Nb2TiTaO8 (Pmmm, orthorhombic) was studied in r2SCAN (remark: doubtful: the cell and its end members may not have kept one structure), where its formation energy referenced to the Pmmm phases of TaNb3O8 and TaTi3O8 equals -1.453 meV/atom.